DFT results

| Compound | Symmetry | Theory | Cell volume per atom [Å^3/atom] |
|---|---|---|---|
| In₄N₃Sb | No. 160 | r2SCAN | 20.0 |